DFT results

CdZnS2 (P4/mmm), on the lattice of CdZnSe2 by PBEsol => mean distance to the nearest neighbour 2.738 Å, mean distance from the S site to its 6 nearest neighbours 2.739 Å
YZr8 (P6/mmm), on the lattice of ScZr8 by r2SCAN => mean distance to the nearest neighbour 2.911 Å, mean distance from the Y site to its 14 nearest neighbours 3.330 Å
Y4As3Bi (Cmmm, orthorhombic), at the lattice parameters of Y4Sb3Bi by r2SCAN => mean distance to the nearest neighbour 3.079 Å, mean distance from the As site to its 6 nearest neighbours 3.093 Å
tungsten trioxide (P6/mmm, hexagonal) by r2SCAN => mean distance to the nearest neighbour 1.989 Å, lattice constant a 3.614 Å, lattice constant c 3.782 Å, mean distance from the W site to its 8 nearest neighbours 2.038 Å
YMnPdP2 (I-4m2, tetragonal), at the lattice parameters of YMnNiP2 by PBEsol => mean distance to the nearest neighbour 2.389 Å, mean distance from the Pd site to its 4 nearest neighbours 2.282 Å
Cd2Zn3Se3Te2 (R3m, rhombohedral), at the lattice parameters of Hg2Zn3Se3Te2 by r2SCAN => mean distance to the nearest neighbour 2.577 Å, mean distance from the Cd site to its 4 nearest neighbours 2.690 Å
Ti2CoSb (P21/m), on the lattice of Zr2CoSb by r2SCAN => mean distance to the nearest neighbour 2.495 Å, mean distance from the Ti site to its first shell of neighbours 2.552 Å
CuNi (Pmma, orthorhombic), at the lattice parameters of CuPt by PBEsol => mean distance to the nearest neighbour 2.578 Å, mean distance from the Ni site to its 12 nearest neighbours 2.655 Å
epsilon-bismuth oxide, -3.6% equibiaxial strain in (001), other strain components zero by r2SCAN => mean distance to the nearest neighbour 2.119 Å, shortest distance from O to its first shell of neighbours 2.104 Å, longest distance from O to its first shell of neighbours 2.659 Å
HfCr2TiN2 (Pm), +0.75% shear strain between [100] and [010] by PBEsol => mean distance to the nearest neighbour 1.998 Å, shortest distance from Cr to its first shell of neighbours 1.942 Å, longest distance from Cr to its first shell of neighbours 1.977 Å
BaSeP2O8 (C2/m, monoclinic), -4.5% equibiaxial strain in (001), other strain components zero by HSE06 => mean distance to the nearest neighbour 1.650 Å, shortest distance from P to its first shell of neighbours 1.501 Å, longest distance from P to its first shell of neighbours 1.539 Å
sulfur dioxide (Aea2, orthorhombic), +2% axial strain along [010] at fixed cross-section by HSE06+D3 => mean distance to the nearest neighbour 1.423 Å, shortest distance from S to its first shell of neighbours 1.423 Å, longest distance from S to its first shell of neighbours 1.423 Å
FeAuBi4 (P2/m, monoclinic), at the lattice parameters of FeAuSb4 by PBEsol => mean distance to the nearest neighbour 2.525 Å, mean distance from the Bi site to its first shell of neighbours 2.644 Å
Cd2Ge2Sb3P (C2, monoclinic), at the lattice parameters of Zn2Ge2Sb3P by r2SCAN => mean distance to the nearest neighbour 2.442 Å, mean distance from the Cd site to its 4 nearest neighbours 2.651 Å
Tl2RuCl2Br4 (C2/m, monoclinic), -2.25% equibiaxial strain in (010), other strain components zero by r2SCAN => mean distance to the nearest neighbour 2.608 Å, shortest distance from Ru to its first shell of neighbours 2.290 Å, longest distance from Ru to its first shell of neighbours 2.502 Å
In6WO12 (R-3, rhombohedral), shear strain of +3.6% between the [1-100] and [0001] directions by r2SCAN => mean distance to the nearest neighbour 2.024 Å, shortest distance from W to its first shell of neighbours 1.924 Å, longest distance from W to its first shell of neighbours 1.944 Å
W3VSe8 (P-6m2), +1.6% biaxial strain in the (10-10) plane, other dimensions held by rev-vdW-DF2 => mean distance to the nearest neighbour 2.533 Å, shortest distance from V to its first shell of neighbours 2.493 Å, longest distance from V to its first shell of neighbours 2.503 Å
TlFeSe2 (C2/m, monoclinic), -3% axial strain along [010] at fixed cross-section by r2SCAN (remark: not the ground state; doubtful) => mean distance to the nearest neighbour 2.458 Å, shortest distance from Tl to its first shell of neighbours 3.139 Å, longest distance from Tl to its first shell of neighbours 3.362 Å
diyttrium carbide electride, shear strain of +3.38% between the [11-20] and [0001] directions by r2SCAN => mean distance to the nearest neighbour 2.482 Å, shortest distance from C to its first shell of neighbours 2.482 Å, longest distance from C to its first shell of neighbours 2.492 Å
HfNb3O8 (R-3m, rhombohedral), at the lattice parameters of HfZr3O8 by r2SCAN => mean distance to the nearest neighbour 2.181 Å, mean distance from the Nb site to its 8 nearest neighbours 2.193 Å
stannite copper cadmium germanium selenide, -4.5% equibiaxial strain in (100), other strain components zero by HSE06 => mean distance to the nearest neighbour 2.372 Å, shortest distance from Cd to its first shell of neighbours 2.598 Å, longest distance from Cd to its first shell of neighbours 2.598 Å
tetragonal strontium titanate, +1.5% equibiaxial strain in (110), other strain components zero by HSE06 => mean distance to the nearest neighbour 2.117 Å, shortest distance from O to its first shell of neighbours 1.949 Å, longest distance from O to its first shell of neighbours 1.979 Å
SnInScTe4, 2D sheet by r2SCAN => mean distance to the nearest neighbour 2.974 Å, height between the outermost atoms 10.64 Å, lattice constant a 4.292 Å, mean distance from the Sc site to its 6 nearest neighbours 2.985 Å
ZrAs2O6F2 (P-3m1, trigonal), +2.4% axial strain along [0001] at fixed cross-section by HSE06+D3 => mean distance to the nearest neighbour 1.700 Å, shortest distance from As to its first shell of neighbours 1.654 Å, longest distance from As to its first shell of neighbours 1.705 Å
Sc2NbB6 (P6/mmm, hexagonal), shear strain of +5.4% between the [11-20] and [1-100] directions by r2SCAN => mean distance to the nearest neighbour 1.989 Å, shortest distance from B to its first shell of neighbours 1.744 Å, longest distance from B to its first shell of neighbours 1.886 Å
TaNbAsP (Cm, monoclinic), shear strain of +4.5% between the [100] and [010] directions by r2SCAN => mean distance to the nearest neighbour 2.539 Å, shortest distance from Ta to its first shell of neighbours 2.518 Å, longest distance from Ta to its first shell of neighbours 2.651 Å
trinickel silicide (Fm-3m, cubic), at the lattice parameters of Mn3Si by PBEsol => mean distance to the nearest neighbour 2.409 Å, mean distance from the Ni site to its 8 nearest neighbours 2.409 Å
In4SiO8 (C2/m), on the lattice of Y4SiO8 by r2SCAN => mean distance to the nearest neighbour 1.979 Å, mean distance from the In site to its first shell of neighbours 2.401 Å
Pd2AuCuSn4 (P-3m1), on the lattice of Co2AuCuSn4 by r2SCAN => mean distance to the nearest neighbour 2.594 Å, mean distance from the Pd site to its 8 nearest neighbours 2.650 Å
FeCl2F6 (R-3, rhombohedral) by r²SCAN+D3(BJ) (remark: doubtful) => mean distance to the nearest neighbour 1.790 Å, lattice constant a 7.236 Å, mean distance from the Fe site to its 6 nearest neighbours 1.760 Å
Mg2HgZnS4 (Cm, monoclinic), +3% equibiaxial strain in (010), other strain components zero by HSE06 => mean distance to the nearest neighbour 2.460 Å, shortest distance from Zn to its first shell of neighbours 2.405 Å, longest distance from Zn to its first shell of neighbours 2.422 Å
MoCo7 (Pmmm, orthorhombic), at the lattice parameters of FeCo7 by r2SCAN => mean distance to the nearest neighbour 2.426 Å, mean distance from the Mo site to its 12 nearest neighbours 2.550 Å